A surface Hf atom (bonded to 5 O, and to F of the adsorbate; 0.9 Å below the adsorbate-free surface's top heavy atom) beside intact adsorbed WF6 on HfO2(001) (monoclinic, clean surface) (0.95 nm⁻² coverage) was studied in r2SCAN+rVV10 (remark: the surface is metastable, as it has a lower form; at best metastable, as a reacted form is lower; a bond of the surface opens), where its shortest Hf–O bond length equals 1.99 Å, its longest Hf–O bond length equals 2.26 Å and its Hf–F bond length to the adsorbate equals 2.36 Å.